Calculated properties

We ran LDA on ordered Sc0.75In0.25N (C2/m, No. 12) (+1% biaxial strain in the (001) plane) and found that its energy relative to the unstrained cell is 3.014 meV/atom and its mean in-plane stress, positive in tension is 4.181 GPa.

When tetragonal PbTiO3 (P4mm) (-1.2% biaxial strain in the (110) plane) is calculated with vdW-DF-cx (remark: doubtful: it includes the strain energy of another functional's geometry), the energy relative to the unstrained cell is -4.882 meV/atom.

When Bi3Sr4 (I-43d, No. 220) (-1.2% uniaxial strain along [111]) is calculated with PET-MAD-S 1.6 (machine-learned potential), the energy relative to the unstrained cell is 0.497 meV/atom and the uniaxial stress, positive in tension is -0.340 GPa.

We ran Stillinger-Weber (force field) on cubic ZnS (-0.75% uniaxial strain along [111]) and found that its energy relative to the unstrained cell is 0.233 meV/atom and its uniaxial stress, positive in tension is -0.409 GPa.

We ran SevenNet-0 (machine-learned potential) on NiCo4Y (P-6m2, No. 187) (+4.5% shear strain between [11-20] and [0001]) and found that its energy relative to the unstrained cell is 4.812 meV/atom and its shear stress is 2.459 GPa.

We ran GFN1-xTB (tight binding) on ordered Hf0.2Ti0.8N (R-3m, No. 166) (+1.5% uniaxial strain along [11-20]) and found that its energy relative to the unstrained cell is 2.001 meV/atom and its uniaxial stress, positive in tension is 3.939 GPa.

We ran PET-OMat-S (machine-learned potential) on VNbO5 (Pmn2_1, No. 31) (-1% uniaxial strain along [010]) and found that its energy relative to the unstrained cell is 0.360 meV/atom and its uniaxial stress, positive in tension is -0.877 GPa.

When SnSi6C7 (R3m) (+6.75% shear strain between [0001] and [1-100]) is calculated with PBE, the energy relative to the unstrained cell is 21.64 meV/atom and the shear stress is 9.120 GPa.